Computed values

According to r²SCAN, gadolinium(III) nitride (GdN) (space group No. 225) has a net moment of 3.5 μB/atom. Experimentally, it has a saturation moment per atom of 3.5 μB.

At the r²SCAN level, La₃PdO₆ (space group No. 148) shows a net moment of 0.0 μB/atom.

At the r²SCAN+rVV10 level, CaLa₂I₆ (space group No. 12) shows a net moment of 0.0 μB/atom.

According to r²SCAN, SrAgCrSe3 (space group P21/m) has a net moment of 0.5 μB/atom.